Relaxed structures from a DFT study of the ligand transfer O* + TaF5 → O-TaF4* + F*, which hands F to a top Zn atom (originally bonded to 3 O) on bare wurtzite ZnO(10-10)

They can include metastable forms and reference structures, such as a clean host or a free molecule. Learned potentials proposed many of the starting structures, and made any amorphous part.

A slab (F5O64TaZn64), relaxed in r2SCAN+rVV10 with the first 64 atoms held:
134
Lattice="12.232 0 0 -5.4269 10.9622 0 0 0 25" pbc="T T F"
O 2.527 0.332 6
O 8.643 0.332 6
O 4.228 3.072 6
O 10.344 3.072 6
O -0.187 5.813 6
O 5.929 5.813 6
O 1.514 8.554 6
O 7.63 8.554 6
Zn 0.992 1.289 6.344
Zn 7.108 1.289 6.344
Zn 2.693 4.03 6.344
Zn 8.809 4.03 6.344
Zn -1.722 6.77 6.344
Zn 4.394 6.77 6.344
Zn -0.02 9.511 6.344
Zn 6.096 9.511 6.344
Zn 3.892 1.382 6.815
Zn 10.008 1.382 6.815
Zn -0.522 4.123 6.815
Zn 5.593 4.123 6.815
Zn 1.179 6.863 6.815
Zn 7.295 6.863 6.815
Zn -3.236 9.604 6.815
Zn 2.88 9.604 6.815
O 5.562 0.35 6.964
O 11.678 0.35 6.964
O 1.147 3.091 6.964
O 7.263 3.091 6.964
O 2.848 5.832 6.964
O 8.964 5.832 6.964
O -1.566 8.572 6.964
O 4.55 8.572 6.964
O 3.349 1.715 8.765
O 9.465 1.715 8.765
O -1.066 4.455 8.765
O 5.05 4.455 8.765
O 0.635 7.196 8.765
O 6.751 7.196 8.765
O -3.779 9.936 8.765
O 2.336 9.936 8.765
Zn 6.102 0.01 8.878
Zn 12.218 0.01 8.878
Zn 1.687 2.75 8.878
Zn 7.803 2.75 8.878
Zn 3.389 5.491 8.878
Zn 9.505 5.491 8.878
Zn -1.026 8.231 8.878
Zn 5.09 8.231 8.878
Zn 3.021 0.02 9.675
Zn 9.136 0.02 9.675
Zn 4.722 2.76 9.675
Zn 10.838 2.76 9.675
Zn 0.307 5.501 9.675
Zn 6.423 5.501 9.675
Zn 2.008 8.242 9.675
Zn 8.124 8.242 9.675
O 0.285 1.722 9.758
O 6.401 1.722 9.758
O 1.986 4.463 9.758
O 8.102 4.463 9.758
O -2.428 7.203 9.758
O 3.688 7.203 9.758
O -0.727 9.944 9.758
O 5.389 9.944 9.758
O 8.603 0.348 11.561
O 2.487 0.356 11.557
Zn 0.808 1.401 11.641
Zn 6.93 1.393 11.636
O 4.191 3.068 11.572
O 10.323 3.1 11.567
Zn 2.519 4.129 11.64
Zn 8.635 4.13 11.641
O -0.204 5.845 11.571
O 5.898 5.815 11.558
Zn -1.895 6.862 11.631
Zn 4.224 6.862 11.636
O 1.486 8.568 11.552
O 7.604 8.567 11.562
Zn -0.176 9.604 11.613
Zn 5.925 9.611 11.638
Zn 10.004 1.383 12.443
Zn 7.292 6.853 12.441
Zn -3.241 9.616 12.445
Zn 2.895 9.579 12.444
O 5.535 0.336 12.541
O 11.669 0.348 12.541
Zn 3.863 1.372 12.482
O 7.259 3.084 12.55
Zn -0.511 4.135 12.464
Zn 5.586 4.11 12.452
O 2.857 5.817 12.547
O 8.962 5.828 12.547
Zn 1.212 6.869 12.475
O -1.567 8.587 12.527
O 4.556 8.558 12.532
O 1.15 3.085 12.562
O 6.7 7.184 14.337
O -3.769 9.941 14.347
O 2.349 9.932 14.322
Zn 6.169 0.047 14.39
O 3.364 1.661 14.421
O 9.485 1.728 14.362
O -1.055 4.483 14.379
O 5.025 4.451 14.359
O 0.665 7.239 14.365
Zn -1.054 8.137 14.378
Zn 12.198 0.012 14.482
Zn 1.697 2.763 14.508
Zn 7.813 2.761 14.499
Zn 3.362 5.522 14.507
Zn 9.486 5.493 14.506
Zn 5.029 8.23 14.49
Zn -1.195 2.67 14.981
Zn 4.887 2.667 15.008
Zn 6.568 5.393 14.984
Zn 0.477 5.451 15.037
Zn -4.028 8.154 14.969
Zn 3.874 10.883 14.982
O -2.461 7.23 15.243
Zn 2.135 8.207 15.241
Zn -2.376 10.913 15.196
O 0.336 1.691 15.304
O 6.43 1.694 15.271
O 2.004 4.452 15.315
O 8.116 4.452 15.318
O 3.689 7.192 15.332
O 5.416 9.918 15.291
O -0.643 9.888 15.366
F 1.495 9.229 16.967
F -0.463 7.701 17.088
F -2.29 10.215 17.173
Ta -0.408 9.586 17.319
F 5.644 0.338 17.722
F -0.823 9.281 19.113

A slab (F5O64TaZn64), relaxed in r2SCAN+rVV10 with the first 64 atoms held:
134
Lattice="12.232 0 0 -5.4269 10.9622 0 0 0 25" pbc="T T F"
O 2.527 0.332 6
O 8.643 0.332 6
O 4.228 3.072 6
O 10.344 3.072 6
O -0.187 5.813 6
O 5.929 5.813 6
O 1.514 8.554 6
O 7.63 8.554 6
Zn 0.992 1.289 6.344
Zn 7.108 1.289 6.344
Zn 2.693 4.03 6.344
Zn 8.809 4.03 6.344
Zn -1.722 6.77 6.344
Zn 4.394 6.77 6.344
Zn -0.02 9.511 6.344
Zn 6.096 9.511 6.344
Zn 3.892 1.382 6.815
Zn 10.008 1.382 6.815
Zn -0.522 4.123 6.815
Zn 5.593 4.123 6.815
Zn 1.179 6.863 6.815
Zn 7.295 6.863 6.815
Zn -3.236 9.604 6.815
Zn 2.88 9.604 6.815
O 5.562 0.35 6.964
O 11.678 0.35 6.964
O 1.147 3.091 6.964
O 7.263 3.091 6.964
O 2.848 5.832 6.964
O 8.964 5.832 6.964
O -1.566 8.572 6.964
O 4.55 8.572 6.964
O 3.349 1.715 8.765
O 9.465 1.715 8.765
O -1.066 4.455 8.765
O 5.05 4.455 8.765
O 0.635 7.196 8.765
O 6.751 7.196 8.765
O -3.779 9.936 8.765
O 2.336 9.936 8.765
Zn 6.102 0.01 8.878
Zn 12.218 0.01 8.878
Zn 1.687 2.75 8.878
Zn 7.803 2.75 8.878
Zn 3.389 5.491 8.878
Zn 9.505 5.491 8.878
Zn -1.026 8.231 8.878
Zn 5.09 8.231 8.878
Zn 3.021 0.02 9.675
Zn 9.136 0.02 9.675
Zn 4.722 2.76 9.675
Zn 10.838 2.76 9.675
Zn 0.307 5.501 9.675
Zn 6.423 5.501 9.675
Zn 2.008 8.242 9.675
Zn 8.124 8.242 9.675
O 0.285 1.722 9.758
O 6.401 1.722 9.758
O 1.986 4.463 9.758
O 8.102 4.463 9.758
O -2.428 7.203 9.758
O 3.688 7.203 9.758
O -0.727 9.944 9.758
O 5.389 9.944 9.758
O 2.515 0.349 11.564
O 8.595 0.353 11.558
Zn 0.849 1.405 11.621
Zn 6.901 1.385 11.648
O 4.235 3.091 11.587
O 10.328 3.105 11.576
Zn 2.547 4.127 11.644
Zn 8.62 4.099 11.619
O -0.203 5.819 11.558
O 5.91 5.83 11.571
Zn 4.218 6.845 11.625
Zn -1.861 6.863 11.601
O 1.472 8.551 11.57
O 7.588 8.58 11.553
Zn -0.197 9.61 11.638
Zn 5.918 9.615 11.628
Zn 9.985 1.396 12.439
Zn 2.849 9.609 12.445
O 11.662 0.372 12.493
Zn 3.896 1.383 12.485
Zn -0.47 4.117 12.477
Zn 5.617 4.144 12.515
O 8.948 5.843 12.451
Zn 1.191 6.825 12.484
Zn 7.291 6.891 12.48
O -1.591 8.552 12.529
O 4.521 8.572 12.507
Zn -3.251 9.594 12.459
O 5.559 0.319 12.59
O 1.18 3.076 12.561
O 7.268 3.065 12.566
O 2.868 5.815 12.575
Zn 9.464 5.394 14.259
O 0.577 7.206 14.339
O -3.747 10.013 14.322
Zn 0.051 0.178 14.365
O 9.516 1.603 14.397
O 3.347 1.745 14.398
O -1.047 4.493 14.353
O 5.094 4.508 14.438
O 6.753 7.182 14.364
Zn 4.998 8.103 14.377
Zn -1.073 8.253 14.41
O 2.433 9.938 14.4
Zn 7.821 2.649 14.506
Zn 1.676 2.821 14.541
Zn 3.36 5.479 14.549
Zn 0.708 10.932 14.541
Zn -1.276 2.726 15.019
Zn 4.911 2.686 14.993
Zn 2.098 8.132 14.994
Zn 4.088 10.732 14.978
Zn -2.209 10.897 15.032
O 8.2 4.371 15.216
Zn 6.666 5.424 15.154
O 5.696 9.766 15.212
O 6.415 1.675 15.329
O 0.28 1.772 15.335
O 1.945 4.51 15.349
Zn 0.362 5.499 15.308
O -2.49 7.112 15.256
O 3.658 7.204 15.339
Zn 7.552 8.644 15.329
O -0.695 9.874 15.323
F -0.69 6.371 16.849
F -3.547 8.697 16.949
F 7.673 6.484 17.029
Ta -2.644 6.846 17.115
F 9.587 5.094 17.756
F -1.996 7.724 18.619

A slab (F5O64TaZn64), relaxed in r2SCAN+rVV10 with the first 64 atoms held:
134
Lattice="12.232 0 0 -5.4269 10.9622 0 0 0 25" pbc="T T F"
O 2.527 0.332 6
O 8.643 0.332 6
O 4.228 3.072 6
O 10.344 3.072 6
O -0.187 5.813 6
O 5.929 5.813 6
O 1.514 8.554 6
O 7.63 8.554 6
Zn 0.992 1.289 6.344
Zn 7.108 1.289 6.344
Zn 2.693 4.03 6.344
Zn 8.809 4.03 6.344
Zn -1.722 6.77 6.344
Zn 4.394 6.77 6.344
Zn -0.02 9.511 6.344
Zn 6.096 9.511 6.344
Zn 3.892 1.382 6.815
Zn 10.008 1.382 6.815
Zn -0.522 4.123 6.815
Zn 5.593 4.123 6.815
Zn 1.179 6.863 6.815
Zn 7.295 6.863 6.815
Zn -3.236 9.604 6.815
Zn 2.88 9.604 6.815
O 5.562 0.35 6.964
O 11.678 0.35 6.964
O 1.147 3.091 6.964
O 7.263 3.091 6.964
O 2.848 5.832 6.964
O 8.964 5.832 6.964
O -1.566 8.572 6.964
O 4.55 8.572 6.964
O 3.349 1.715 8.765
O 9.465 1.715 8.765
O -1.066 4.455 8.765
O 5.05 4.455 8.765
O 0.635 7.196 8.765
O 6.751 7.196 8.765
O -3.779 9.936 8.765
O 2.336 9.936 8.765
Zn 6.102 0.01 8.878
Zn 12.218 0.01 8.878
Zn 1.687 2.75 8.878
Zn 7.803 2.75 8.878
Zn 3.389 5.491 8.878
Zn 9.505 5.491 8.878
Zn -1.026 8.231 8.878
Zn 5.09 8.231 8.878
Zn 3.021 0.02 9.675
Zn 9.136 0.02 9.675
Zn 4.722 2.76 9.675
Zn 10.838 2.76 9.675
Zn 0.307 5.501 9.675
Zn 6.423 5.501 9.675
Zn 2.008 8.242 9.675
Zn 8.124 8.242 9.675
O 0.285 1.722 9.758
O 6.401 1.722 9.758
O 1.986 4.463 9.758
O 8.102 4.463 9.758
O -2.428 7.203 9.758
O 3.688 7.203 9.758
O -0.727 9.944 9.758
O 5.389 9.944 9.758
O 2.531 0.343 11.547
O 7.581 8.604 11.518
O 8.598 0.374 11.567
Zn 0.843 1.352 11.632
O 4.238 3.049 11.615
O 10.325 3.112 11.568
Zn 2.563 4.105 11.633
Zn 8.62 4.072 11.579
O -0.2 5.789 11.574
O 5.886 5.83 11.577
Zn -1.819 6.888 11.563
Zn 4.202 6.878 11.641
O 1.473 8.542 11.578
Zn 5.911 9.645 11.644
Zn 6.904 1.402 11.661
Zn -0.196 9.612 11.662
O 8.877 5.889 12.316
Zn -3.21 9.579 12.418
O 11.65 0.38 12.527
Zn 10.001 1.408 12.479
Zn -0.419 4.043 12.454
Zn 5.594 4.139 12.504
Zn 1.185 6.823 12.497
Zn 7.217 6.959 12.459
O 4.537 8.579 12.536
Zn 2.861 9.618 12.451
O 5.56 0.339 12.581
Zn 3.86 1.34 12.569
O 1.222 3.032 12.553
O 7.28 3.112 12.605
O 2.863 5.8 12.558
O -1.553 8.504 12.593
Zn -2.608 5.452 13.934
O -3.798 9.938 14.196
O -1.044 4.45 14.318
O 9.466 1.749 14.39
O 0.602 7.149 14.398
O 6.841 7.267 14.384
O 2.32 9.954 14.37
Zn 0.01 0.042 14.46
O 3.339 1.593 14.5
Zn 1.694 2.707 14.531
Zn 7.799 2.734 14.509
O 5.153 4.468 14.469
Zn 3.398 5.472 14.506
Zn -1.033 8.22 14.516
Zn 5.091 8.249 14.474
Zn 6.044 0.021 14.554
Zn 4.824 2.642 15.041
Zn 2.154 8.137 14.964
Zn 3.888 10.884 14.972
Zn 6.572 5.542 15.142
Zn -1.272 2.692 15.218
Zn 0.464 5.38 15.227
O 0.288 1.713 15.32
O 6.427 1.747 15.34
O 2.047 4.413 15.302
O 8.329 4.577 15.284
O 3.719 7.191 15.261
Zn -4.128 8.386 15.348
O -0.723 9.882 15.317
O 5.439 9.937 15.271
Zn -2.413 10.739 15.343
O -2.525 6.942 15.383
Ta 9.436 5.525 16.665
F -3.368 9.505 16.701
F -0.824 5.747 16.813
F 10.043 3.664 16.866
F 7.609 6.294 16.928
F -2.822 5.762 18.503

A slab (F5O64TaZn64), relaxed in r2SCAN+rVV10 with the first 64 atoms held:
134
Lattice="12.232 0 0 -5.4269 10.9622 0 0 0 25" pbc="T T F"
O 2.527 0.332 6
O 8.643 0.332 6
O 4.228 3.072 6
O 10.344 3.072 6
O -0.187 5.813 6
O 5.929 5.813 6
O 1.514 8.554 6
O 7.63 8.554 6
Zn 0.992 1.289 6.344
Zn 7.108 1.289 6.344
Zn 2.693 4.03 6.344
Zn 8.809 4.03 6.344
Zn -1.722 6.77 6.344
Zn 4.394 6.77 6.344
Zn -0.02 9.511 6.344
Zn 6.096 9.511 6.344
Zn 3.892 1.382 6.815
Zn 10.008 1.382 6.815
Zn -0.522 4.123 6.815
Zn 5.593 4.123 6.815
Zn 1.179 6.863 6.815
Zn 7.295 6.863 6.815
Zn -3.236 9.604 6.815
Zn 2.88 9.604 6.815
O 5.562 0.35 6.964
O 11.678 0.35 6.964
O 1.147 3.091 6.964
O 7.263 3.091 6.964
O 2.848 5.832 6.964
O 8.964 5.832 6.964
O -1.566 8.572 6.964
O 4.55 8.572 6.964
O 3.349 1.715 8.765
O 9.465 1.715 8.765
O -1.066 4.455 8.765
O 5.05 4.455 8.765
O 0.635 7.196 8.765
O 6.751 7.196 8.765
O -3.779 9.936 8.765
O 2.336 9.936 8.765
Zn 6.102 0.01 8.878
Zn 12.218 0.01 8.878
Zn 1.687 2.75 8.878
Zn 7.803 2.75 8.878
Zn 3.389 5.491 8.878
Zn 9.505 5.491 8.878
Zn -1.026 8.231 8.878
Zn 5.09 8.231 8.878
Zn 3.021 0.02 9.675
Zn 9.136 0.02 9.675
Zn 4.722 2.76 9.675
Zn 10.838 2.76 9.675
Zn 0.307 5.501 9.675
Zn 6.423 5.501 9.675
Zn 2.008 8.242 9.675
Zn 8.124 8.242 9.675
O 0.285 1.722 9.758
O 6.401 1.722 9.758
O 1.986 4.463 9.758
O 8.102 4.463 9.758
O -2.428 7.203 9.758
O 3.688 7.203 9.758
O -0.727 9.944 9.758
O 5.389 9.944 9.758
O 10.305 3.102 11.55
O 7.581 8.606 11.516
O 2.522 0.328 11.551
O 8.605 0.387 11.573
Zn 0.838 1.342 11.633
O 4.223 3.039 11.605
Zn 2.559 4.108 11.63
Zn 8.619 4.097 11.597
O -0.2 5.813 11.556
O 5.89 5.831 11.58
Zn -1.847 6.876 11.584
Zn 4.207 6.883 11.642
O 1.475 8.571 11.571
Zn 5.913 9.653 11.646
Zn 6.909 1.406 11.663
Zn -0.217 9.609 11.67
Zn -0.428 4.041 12.366
O 8.893 5.873 12.398
Zn -3.217 9.57 12.444
O 11.641 0.387 12.541
Zn 9.994 1.422 12.503
O 1.216 3.032 12.542
Zn 5.59 4.12 12.468
O 2.844 5.812 12.546
Zn 1.18 6.859 12.461
Zn 7.239 6.959 12.452
O 4.535 8.585 12.531
Zn 2.867 9.632 12.454
O 5.559 0.341 12.573
Zn 3.856 1.329 12.559
O 7.28 3.116 12.613
O -1.56 8.495 12.611
Zn -2.646 5.48 14.089
O -1.026 4.472 14.206
O -3.818 9.917 14.222
O 9.462 1.818 14.425
O 5.103 4.434 14.421
O 0.6 7.17 14.388
O 6.835 7.29 14.368
O 2.33 9.971 14.371
Zn 0.005 0.044 14.481
Zn 6.038 0.012 14.543
O 3.335 1.57 14.492
Zn 1.7 2.672 14.514
Zn 7.775 2.786 14.542
Zn 3.396 5.479 14.486
Zn 5.089 8.28 14.472
Zn -1.086 8.188 14.561
Zn 0.525 5.337 14.945
Zn 4.819 2.617 15.043
Zn 6.499 5.552 15.009
Zn 2.159 8.156 14.961
Zn 3.872 10.944 14.987
Zn -1.245 2.774 15.175
O 3.72 7.193 15.239
O 0.27 1.731 15.32
O 6.425 1.735 15.332
O 2.059 4.39 15.285
O -0.722 9.868 15.303
O 5.407 9.966 15.278
O 8.207 4.638 15.368
Zn -4.127 8.384 15.417
Zn -2.411 10.73 15.357
O -2.469 6.895 15.495
F -3.356 9.576 16.727
F -1.775 4.225 16.75
Ta 9.118 5.64 16.911
F 7.564 6.826 16.982
F 8.139 4.618 18.139
F -2.047 6.457 18.197

A slab (F5O64TaZn64), relaxed in r2SCAN+rVV10 with the first 64 atoms held:
134
Lattice="12.232 0 0 -5.4269 10.9622 0 0 0 25" pbc="T T F"
O 2.527 0.332 6
O 8.643 0.332 6
O 4.228 3.072 6
O 10.344 3.072 6
O -0.187 5.813 6
O 5.929 5.813 6
O 1.514 8.554 6
O 7.63 8.554 6
Zn 0.992 1.289 6.344
Zn 7.108 1.289 6.344
Zn 2.693 4.03 6.344
Zn 8.809 4.03 6.344
Zn -1.722 6.77 6.344
Zn 4.394 6.77 6.344
Zn -0.02 9.511 6.344
Zn 6.096 9.511 6.344
Zn 3.892 1.382 6.815
Zn 10.008 1.382 6.815
Zn -0.522 4.123 6.815
Zn 5.593 4.123 6.815
Zn 1.179 6.863 6.815
Zn 7.295 6.863 6.815
Zn -3.236 9.604 6.815
Zn 2.88 9.604 6.815
O 5.562 0.35 6.964
O 11.678 0.35 6.964
O 1.147 3.091 6.964
O 7.263 3.091 6.964
O 2.848 5.832 6.964
O 8.964 5.832 6.964
O -1.566 8.572 6.964
O 4.55 8.572 6.964
O 3.349 1.715 8.765
O 9.465 1.715 8.765
O -1.066 4.455 8.765
O 5.05 4.455 8.765
O 0.635 7.196 8.765
O 6.751 7.196 8.765
O -3.779 9.936 8.765
O 2.336 9.936 8.765
Zn 6.102 0.01 8.878
Zn 12.218 0.01 8.878
Zn 1.687 2.75 8.878
Zn 7.803 2.75 8.878
Zn 3.389 5.491 8.878
Zn 9.505 5.491 8.878
Zn -1.026 8.231 8.878
Zn 5.09 8.231 8.878
Zn 3.021 0.02 9.675
Zn 9.136 0.02 9.675
Zn 4.722 2.76 9.675
Zn 10.838 2.76 9.675
Zn 0.307 5.501 9.675
Zn 6.423 5.501 9.675
Zn 2.008 8.242 9.675
Zn 8.124 8.242 9.675
O 0.285 1.722 9.758
O 6.401 1.722 9.758
O 1.986 4.463 9.758
O 8.102 4.463 9.758
O -2.428 7.203 9.758
O 3.688 7.203 9.758
O -0.727 9.944 9.758
O 5.389 9.944 9.758
O 5.879 5.862 11.518
O 7.635 8.565 11.546
O 2.537 0.309 11.615
O 8.624 0.371 11.568
Zn 6.919 1.331 11.579
Zn 0.862 1.365 11.633
O 10.33 3.049 11.574
O 4.185 3.089 11.577
Zn 2.501 4.138 11.641
Zn 8.712 4.147 11.564
O -0.228 5.801 11.578
Zn 4.21 6.904 11.644
O 1.469 8.596 11.567
Zn 5.947 9.574 11.632
Zn -1.897 6.872 11.662
Zn -0.224 9.623 11.661
O 7.175 3.149 12.315
Zn 7.32 6.838 12.417
Zn 10.111 1.302 12.455
Zn 3.893 1.399 12.505
Zn -0.517 4.082 12.497
Zn 5.516 4.218 12.459
O 2.835 5.838 12.536
Zn 1.159 6.877 12.451
O 4.522 8.601 12.526
Zn 2.872 9.63 12.479
O 11.753 0.291 12.553
O 5.579 0.371 12.605
O 1.161 3.06 12.558
O 8.977 5.764 12.592
O -1.568 8.56 12.581
Zn -3.269 9.562 12.569
Zn 7.92 2.706 13.933
O 6.733 7.198 14.196
O 9.486 1.708 14.318
O -1.1 4.407 14.398
O 5.14 4.526 14.385
O 0.618 7.213 14.371
O 2.338 9.969 14.39
O 3.452 1.728 14.47
Zn 1.696 2.731 14.506
Zn 3.389 5.507 14.474
Zn 9.497 5.481 14.514
Zn 5.114 8.264 14.459
O -3.79 9.816 14.5
Zn 6.797 10.929 14.531
Zn 0.671 10.954 14.509
Zn -1.085 8.243 14.555
Zn 0.451 5.397 14.965
Zn 2.187 8.142 14.971
Zn -2.305 10.865 15.042
Zn 4.87 2.802 15.146
Zn -1.239 2.638 15.227
Zn 3.83 10.913 15.22
O 0.345 1.673 15.302
O 6.628 1.834 15.283
O 2.016 4.45 15.261
Zn 6.402 5.647 15.347
O -2.425 7.141 15.318
O 3.739 7.196 15.271
Zn 8.117 7.999 15.343
O 5.391 9.935 15.32
O -0.702 9.968 15.34
O 8.003 4.2 15.385
Ta 7.734 2.783 16.664
F 7.162 6.765 16.701
F 9.705 3.004 16.813
F 8.341 0.922 16.866
F 5.901 3.543 16.929
F 7.707 3.026 18.501

A slab (F5O64TaZn64), relaxed in r2SCAN+rVV10 with the first 64 atoms held:
134
Lattice="12.232 0 0 -5.4269 10.9622 0 0 0 25" pbc="T T F"
O 2.527 0.332 6
O 8.643 0.332 6
O 4.228 3.072 6
O 10.344 3.072 6
O -0.187 5.813 6
O 5.929 5.813 6
O 1.514 8.554 6
O 7.63 8.554 6
Zn 0.992 1.289 6.344
Zn 7.108 1.289 6.344
Zn 2.693 4.03 6.344
Zn 8.809 4.03 6.344
Zn -1.722 6.77 6.344
Zn 4.394 6.77 6.344
Zn -0.02 9.511 6.344
Zn 6.096 9.511 6.344
Zn 3.892 1.382 6.815
Zn 10.008 1.382 6.815
Zn -0.522 4.123 6.815
Zn 5.593 4.123 6.815
Zn 1.179 6.863 6.815
Zn 7.295 6.863 6.815
Zn -3.236 9.604 6.815
Zn 2.88 9.604 6.815
O 5.562 0.35 6.964
O 11.678 0.35 6.964
O 1.147 3.091 6.964
O 7.263 3.091 6.964
O 2.848 5.832 6.964
O 8.964 5.832 6.964
O -1.566 8.572 6.964
O 4.55 8.572 6.964
O 3.349 1.715 8.765
O 9.465 1.715 8.765
O -1.066 4.455 8.765
O 5.05 4.455 8.765
O 0.635 7.196 8.765
O 6.751 7.196 8.765
O -3.779 9.936 8.765
O 2.336 9.936 8.765
Zn 6.102 0.01 8.878
Zn 12.218 0.01 8.878
Zn 1.687 2.75 8.878
Zn 7.803 2.75 8.878
Zn 3.389 5.491 8.878
Zn 9.505 5.491 8.878
Zn -1.026 8.231 8.878
Zn 5.09 8.231 8.878
Zn 3.021 0.02 9.675
Zn 9.136 0.02 9.675
Zn 4.722 2.76 9.675
Zn 10.838 2.76 9.675
Zn 0.307 5.501 9.675
Zn 6.423 5.501 9.675
Zn 2.008 8.242 9.675
Zn 8.124 8.242 9.675
O 0.285 1.722 9.758
O 6.401 1.722 9.758
O 1.986 4.463 9.758
O 8.102 4.463 9.758
O -2.428 7.203 9.758
O 3.688 7.203 9.758
O -0.727 9.944 9.758
O 5.389 9.944 9.758
O 2.531 0.343 11.546
O 7.581 8.603 11.518
O 8.598 0.374 11.567
Zn 0.843 1.352 11.632
O 4.239 3.049 11.616
O 10.325 3.112 11.568
Zn 2.563 4.105 11.633
Zn 8.62 4.072 11.579
O -0.2 5.789 11.574
O 5.886 5.83 11.577
Zn -1.819 6.887 11.564
Zn 4.202 6.878 11.641
O 1.473 8.542 11.578
Zn 5.911 9.645 11.644
Zn 6.904 1.402 11.661
Zn -0.195 9.612 11.661
O 8.877 5.889 12.316
Zn -3.21 9.579 12.416
O 11.65 0.38 12.526
Zn 10.001 1.408 12.478
Zn -0.42 4.043 12.454
Zn 5.595 4.139 12.505
Zn 1.185 6.822 12.497
Zn 7.217 6.959 12.46
O 4.537 8.578 12.536
Zn 2.861 9.617 12.451
O 5.56 0.339 12.581
Zn 3.86 1.34 12.568
O 1.222 3.032 12.553
O 7.28 3.111 12.606
O 2.863 5.8 12.559
O -1.554 8.505 12.592
Zn -2.612 5.444 13.934
O -3.798 9.939 14.195
O -1.045 4.448 14.317
O 9.467 1.747 14.39
O 0.601 7.148 14.398
O 6.842 7.267 14.385
O 2.32 9.954 14.37
Zn 0.01 0.043 14.459
O 3.339 1.595 14.5
Zn 1.693 2.707 14.531
Zn 7.799 2.731 14.51
O 5.154 4.469 14.47
Zn 3.397 5.472 14.506
Zn -1.034 8.221 14.514
Zn 5.091 8.247 14.474
Zn 6.043 0.021 14.554
Zn 4.824 2.643 15.042
Zn 2.152 8.138 14.964
Zn 3.888 10.882 14.971
Zn 6.572 5.542 15.147
Zn -1.273 2.691 15.221
Zn 0.462 5.379 15.227
O 0.288 1.713 15.321
O 6.425 1.746 15.341
O 2.046 4.414 15.303
O 8.33 4.573 15.284
O 3.717 7.191 15.261
Zn -4.129 8.388 15.347
O -0.724 9.881 15.317
O 5.44 9.936 15.271
Zn -2.413 10.74 15.342
O -2.529 6.939 15.387
Ta 9.434 5.523 16.666
F -3.369 9.506 16.7
F -0.826 5.743 16.812
F 10.042 3.662 16.871
F 7.6 6.281 16.928
F -2.823 5.771 18.503
